compound & space group & method & density [g/cm³] & mean distance to the nearest neighbour [Å] & lattice constant a [Å] & lattice constant c [Å] & mean distance from the Pb site to its 4 nearest neighbours [Å] \\
\hline
Pb3HgTe4 & R3m & r²SCAN & 6.334 & 2.991 & 4.572 & 57.89 & 3.193 \\